DFT results

a short-circuited Mo(110)/Hf$_{0.5}$Zr$_{0.5}$O$_{2}$(001)/Mo(110) capacitor with a polar Pca2_1 film (8 cation planes thick, ordered alloy, bcc Mo strained to fit the film, abrupt single-domain model, polarization counted from cubic fluorite, polarized from bottom to top, with one O vacancy between cation planes 1 and 2 from the bottom, on a site that is fourfold in the bulk, one per 79 Å², neutral cell) was studied in r²SCAN+rVV10 (remark: not checked against measurements; the defect is spread over several sites), where its relaxed d$_{min}$(vac–Zr) equals 2.26 angstrom, its relaxed d$_{min}$(vac–O) equals 1.60 angstrom and its relaxed d$_{min}$(vac–Hf) equals 2.35 angstrom.
a shorted MFM stack of IrAl(110)/o-Hf$_{0.5}$Zr$_{0.5}$O$_{2}$(001) (Pca21)/IrAl(110) (8 cation planes thick, ordered alloy, CsCl-type IrAl strained to fit the film, abrupt single-domain model, polarization counted from cubic fluorite, polarized from bottom to top, with one O vacancy in the outermost layer at the top interface, one per 79 Å², neutral cell) was studied in r²SCAN+rVV10 (remark: not checked against measurements), where its relaxed d$_{min}$(vac–Zr) equals 1.98 angstrom, its relaxed d$_{min}$(vac–O) equals 2.19 angstrom, its relaxed d$_{min}$(vac–Ir) equals 2.00 angstrom, its relaxed d$_{min}$(vac–Hf) equals 1.85 angstrom and its relaxed d$_{min}$(vac–Al) equals 2.90 angstrom.